Calculated properties

Task: estimate the r2SCAN on HSE06 geometries result for a Mg–Fe defect pair (MgGa–FeGa) in GaN (charge -1, spin 5/2, about Cs symmetry, nucleus: Ga with 4 N at 1.94 to 1.95 Å, 3.19 Å from the atom with the most spin, mean of 2 alike).
Answer: nuclear quadrupole coupling constant (NQCC) of gallium-69 1.69 MHz and spin density integrated over the atom's Voronoi cell 0.009 electrons

Task: estimate the PBEsol on HSE06 geometries result for a Zr–Zr defect pair (ZrSi–ZrSi) in alpha-quartz SiO<sub>2</sub> in P3<sub>2</sub>21 (charge -1, spin 1/2, about C1 symmetry, nucleus: O with 1 Si at 1.59 Å and 1 Zr at 1.97 Å, 1.97 Å from the atom with the most spin) (remark: a lower, rearranged state exists).
Answer: ¹⁷O isotropic hyperfine coupling constant -14.3 MHz, ¹⁷O dipolar hyperfine coupling T (A∥ = a<sub>iso</sub> + 2T) -2.34 MHz, e²qQ/h for ¹⁷O -2.46 MHz and spin density integrated over the atom's Voronoi cell 0.022 electrons